r2SCAN gives intergranular diffusion of S along the Σ5 (310)[001] symmetrical tilt boundary in fcc Ir (remark: this method missed its lab check) a segregation energy from its most stable site in bulk Ir (negative if bound) of -2.05 eV.